Simulation summary

β-phase ZrF4(100) with a single added ZrF4 unit, reaction Zr* + 4 F* + 2 HCl(g) → ZrF2Cl2(g) + 2 HF(g) at the added Zr atom (originally bonded to 6 F), periodic surface cell, 1.54 nm² in area by HSE06-D3(BJ)//r2SCAN+rVV10 (remark: r2SCAN+rVV10 missed its lab check on which materials etch) -> energy change of the overall reaction per etched atom 1.93 eV
(110)-oriented MgF2 surface, reaction Mg* + 2 F* + TMEDA(g) → Mg vacancy + MgF2(TMEDA)(g) (TMEDA = tetramethylethylenediamine) at a top Mg atom (originally bonded to 5 F), periodic surface cell, 1.58 nm² in area by r2SCAN+rVV10 (remark: not checked against measurements) -> energy change of the overall reaction per etched atom 3.91 eV
NiCl2(10-14), reaction Ni* + 2 Cl* + 2 iPrOH(g) → Ni vacancy + Ni(OiPr)2(g) + 2 HCl(g) at a top Ni atom (originally bonded to 5 Cl), 1.44 nm² cell by HSE06-D3(BJ)//r2SCAN+rVV10 (remark: r2SCAN+rVV10 missed its lab check on which materials etch) -> energy change of the overall reaction per etched atom 4.79 eV
fluorinated bixbyite Y2O3(111), with 3.1 F per nm², reaction Y* + 3 F* + 2 CH4(g) → Y vacancy + YF(CH3)2(g) + 2 HF(g) at a top Y atom (originally bonded to 3 O and 3 F), 1.94 nm² cell by rev-vdW-DF2//r2SCAN+rVV10 (remark: r2SCAN+rVV10 missed its lab check on which materials etch) -> energy change of the overall reaction per etched atom 13.24 eV
α-AlF3(01-12) at its fivefold-coordinated site, reaction Al* + 3 F* + 2 CH3SH(g) → Al vacancy + AlF(SCH3)2(g) + 2 HF(g) at a top Al atom (originally bonded to 5 F), periodic surface cell, 1.92 nm² in area by rev-vdW-DF2//r2SCAN+rVV10 (remark: r2SCAN+rVV10 missed its lab check on which materials etch) -> energy change of the overall reaction per etched atom 6.21 eV
fluorinated β-Ga2O3(010), with 11.6 F per nm², reaction Ga* + 3 F* + 2 HBr(g) → Ga vacancy + GaFBr2(g) + 2 HF(g) at a top Ga atom (originally bonded to 3 F and 2 O), 1.37 nm² cell by r2SCAN+rVV10 (remark: this method missed its lab check on which materials etch; the surface is metastable, as it has a lower form) -> energy change of the overall reaction per etched atom 3.89 eV
fluorinated anatase TiO2(101) surface bearing 10.3 F per nm², reaction Ti* + 4 F* + 2 Hacac(g) → Ti vacancy + TiF2(acac)2(g) + 2 HF(g) at a top Ti atom (originally bonded to 4 O and 2 F), periodic surface cell, 1.16 nm² in area by rev-vdW-DF2//r2SCAN+rVV10 (remark: r2SCAN+rVV10 missed its lab check on which materials etch) -> energy change of the overall reaction per etched atom 2.98 eV
(100)-oriented HfF4 surface, reaction Hf* + 4 F* + C2H6(g) → Hf vacancy + HfF3(C2H5)(g) + HF(g) at a top Hf atom (originally bonded to 6 F), periodic surface cell, 1.52 nm² in area by RPBE//r2SCAN+rVV10 (remark: r2SCAN+rVV10 missed its lab check on which materials etch) -> energy change of the overall reaction per etched atom 3.12 eV
bulk LaF3 crystal (space group P-3c1), etch reaction LaF3(s) + 2 CH3OH(g) → LaF(OCH3)2(g) + 2 HF(g) by RPBE//r2SCAN+rVV10 (remark: only r2SCAN+rVV10 has a lab check's verdict) -> energy change of the overall reaction per etched atom 3.72 eV
amorphous Al2O3 with 7.2 F per nm², reaction Al* + 3 F* + 2 Hhfac(g) → Al vacancy + AlF(hfac)2(g) + 2 HF(g) at a top Al atom (originally bonded to 2 O and 2 F), 1.11 nm² cell by ωB97M-V//r2SCAN+rVV10 (remark: r2SCAN+rVV10 missed its lab check on which materials etch; one patch of a glass that a learned potential made; the surface is metastable, as it has a lower form) -> energy change of the overall reaction per etched atom 2.08 eV
(111)-oriented SrF2 surface, reaction Sr* + 2 F* + H(Me2amd)(g) → Sr vacancy + SrF(Me2amd)(g) + HF(g) (Me2amd = N,N'-dimethylacetamidinate) at a top Sr atom (originally bonded to 7 F), periodic surface cell, 1.29 nm² in area by RPBE//r2SCAN+rVV10 (remark: r2SCAN+rVV10 missed its lab check on which materials etch) -> energy change of the overall reaction per etched atom 5.56 eV
amorphous AlOF, reaction Al* + 3 F* + 2 HBr(g) → Al vacancy + AlFBr2(g) + 2 HF(g) at a top Al atom (originally bonded to 4 F and 2 O), in a rebuilt form of the surface, 1.39 nm² cell by RPBE//r2SCAN+rVV10 (remark: r2SCAN+rVV10 missed its lab check on which materials etch; one site of one small amorphous model) -> energy change of the overall reaction per etched atom 3.43 eV